Calculated properties

Calculations on a top Ti atom (originally bonded to 4 O and 2 F) carrying 4 Cl (the surface has 4 F fewer) on fluorinated anatase TiO2(101), with 10.3 F per nm² (1.16 nm² cell) with r2SCAN+rVV10 (remark: a state may be metastable) yield a Bader charge q of the titanium atom of 2.14 e, a total ligand charge from Bader analysis of -2.21 e, an outward movement of the Ti atom of 2.08 Å, a shortest bond distance from the Ti atom to the surface of 1.80 Å and a remaining back-bond count of the Ti atom to the surface of 1.